With r²SCAN+rVV10, we obtain for Mo2O2ICl7 (P1) (at 2 GPa) a longest distance from Cl to its first shell of neighbours of 2.309 Å and a change in volume of -9.087 %.

Calculations on Ta2GaCl6 (C2/m) (ε_biax = -1% in the (001) plane) with r²SCAN+rVV10 yield a longest distance from Cl to its first shell of neighbours of 2.543 Å and a strain normal to the (001) plane of 0.379 %.

With r²SCAN+D3(BJ), we obtain for FeTeCl7 (P1) (under 2 GPa) a longest distance from Cl to its first shell of neighbours of 2.334 Å and a change in volume of -10.61 %.

With r²SCAN+D3(BJ), we obtain for C2HCl5 (Pnma) (+0.8% strain applied along the [001] axis) a longest distance from Cl to its first shell of neighbours of 1.777 Å.

Calculations on C4Cl4S3 (P-1) with r²SCAN+D3(BJ) yield a longest distance from Cl to its first shell of neighbours of 2.071 Å.

Calculations on N3Cl (Cmc21) (at 4 GPa) with HSE06+D3 yield a longest distance from Cl to its first shell of neighbours of 1.713 Å and a change in volume of -22.57 %.

Calculations on C14H8ClNO2 (P212121) (at 1.5 GPa) with r²SCAN+D3(BJ) yield a longest distance from Cl to its first shell of neighbours of 1.727 Å and a change in volume of -8.963 %.

With HSE06+D3, we obtain for C7H8Cl2O4 (C2) (at 2 GPa) a longest distance from Cl to its first shell of neighbours of 1.747 Å and a change in volume of -11.72 %.

With r²SCAN+D3(BJ), we obtain for antimony pentachloride (P21/c) (under 4 GPa) a longest distance from Cl to its first shell of neighbours of 2.581 Å and a change in volume of -16.59 %.

Calculations on Sn2H2Cl4 (P21/c) (ε_biax = +1% in the (001) plane) with r²SCAN+rVV10 yield a longest distance from Cl to its first shell of neighbours of 2.357 Å.

Calculations on C10H6Cl2N2O4 (P-1) (-2% biaxial strain in the (001) plane) with r²SCAN+D3(BJ) yield a longest distance from Cl to its first shell of neighbours of 1.720 Å.

Calculations on Si2HCl5 (P21/c) (+1.2% strain applied along the [001] axis) with HSE06+D3 yield a longest distance from Cl to its first shell of neighbours of 2.038 Å.

With r²SCAN+rVV10, we obtain for Sr2Pb4O4BrCl3 (P1) (-2% biaxial strain in the (001) plane) a longest distance from Cl to its first shell of neighbours of 2.889 Å and a strain normal to the (001) plane of 1.351 %.

Calculations on C2Cl4N3P (Cmcm) (under 2 GPa) with r²SCAN+D3(BJ) yield a longest distance from Cl to its first shell of neighbours of 1.966 Å and a change in volume of -10.55 %.

Calculations on LaCN2Cl (P21/m) (ε_biax = -2.4% in the (001) plane) with PBEsol yield a longest distance from Cl to its first shell of neighbours of 3.482 Å and a strain normal to the (001) plane of 2.199 %.

Calculations on YAlCl6 (C2) (ε_biax = +2% in the (001) plane) with HSE06+D3 yield a longest distance from Cl to its first shell of neighbours of 2.659 Å and a strain normal to the (001) plane of -0.771 %.

With HSE06+D3, we obtain for C18H4Cl4N4S4 (P-1) (at 0.5 GPa) a longest distance from Cl to its first shell of neighbours of 1.707 Å and a change in volume of -4.028 %.